Simulation summary

InAlO3 in Pnma, (100) surface, 5.2 Å film by GGA-PBEsol => ionisation energy 6.4 eV
SrLa4 in I4/mmm by GGA-PBEsol => calculated E_gap 0.0 eV
Ga₇P₄As₂Sb in Cm, monoclinic, neutral missing Ga atom (site 2 of 7), supercell size: 42 atoms by GGA-PBEsol (remark: doubtful: the moment doesn't fit the electron count, so bands are partly filled on this k-mesh) => total spin moment m_s of the cell 0.791 μB, largest atomic spin magnetic moment 0.079 μB
GdPt₂Ge₂ in P4/nmm, tetragonal, (100) surface plane, t_film = 8.5 Å by r²SCAN => magnetic moment 1.4 μB per atom
NaAg₂Cl₃ in I4/mmm, tetragonal, (100) surface plane, t_film = 7.8 Å by MACE-MPA-0 (machine-learned potential) => surface energy 0.3 J m⁻²
ordered Hf₀.₅Zr₀.₅Ir₂Zn in P4/mmm, tetragonal, neutral missing Ir atom, 32-site supercell, all Δμ = 0 relative to the elemental phases by LDA (remark: doubtful: it includes the strain energy of another functional's geometry) => formation energy E_f 1.8 eV
Mg2Cd3S5 in Imm2, neutral Cd vacancy (site 1 of 2), 30-atom cell, from the pure elements by r2SCAN+D3(BJ) => formation energy E_f 4.8 eV
Mn2HfWO8 in Cmmm, (010) surface, 10.5 Å film by r2SCAN+rVV10 (remark: not the ground state) => magnetic moment 0.7 μB per atom
Hf₅Ga in Cmmm, orthorhombic, Li replacing Ga, on 1 of 6 sublattice sites by r²SCAN => ΔE_sub 2.1 eV
GdTe₂ in P4/nmm, tetragonal by MACE-MPA-0 (machine-learned potential) => mean atomic volume 30 A^3/atom
La₂O in P4/mmm, tetragonal, (110) surface plane, t_film = 12.8 Å by HISS => work function 2.4 eV
Ga₆P₃As₂Sb in Pmm2, orthorhombic, neutral missing Ga atom (site 1 of 6), supercell size: 24 atoms by DD-PBE0 (remark: doubtful) => total spin moment m_s of the cell 0.500 μB, largest atomic spin magnetic moment 0.057 μB
Ag₃PTe₄ in Pmn2₁, orthorhombic, (100) surface plane, t_film = 13.0 Å by SOGGA => ionisation energy 4.5 eV
TiPdGe in P6̄2m, hexagonal, Nb replacing Pd, doped with 5.56% niobium by r2SCAN+SOC => N(E) within ~0.4 eV of E_F 0.565 states/eV per atom
MgCd₃Zn₂S₆ in Cm, monoclinic by GGA-PBEsol => E_f -0.8 eV/atom
FeGa₃ in P4₂/mnm, tetragonal, Cu replacing Fe, on 1 of 8 sublattice sites by r²SCAN (remark: doubtful) => cell parameter a 6.218 Å, c-axis lattice parameter 6.507 Å, ⟨d⟩ from the doped site to its 9 NNs 2.520 Å, relative change in volume per atom 1.254 %